DFT results

crystal; system; method; shortest I_ads–W_surf bond distance [Å]; shortest Hf_ads–O_surf bond distance [Å]; largest-magnitude change in Hf-I bond length on adsorption (signed) [Å]
HfI4 adsorbed on W(110), with half a layer of O in threefold hollows (2×1); coverage 0.88 per nm², intact; r2SCAN+rVV10; 2.91; 2.03; 0.373